Calculated properties

At the r2SCAN+rVV10 level, tetragonal Hg3 Te4 Zn1 (I-42m) shows an elastic shear modulus of 16 GPa and a Young's modulus of 42 GPa.
According to r2SCAN+rVV10, monoclinic Ag1 Au1 S1 (C2/m) has an elastic shear modulus of 9 GPa and a Young's modulus of 25 GPa.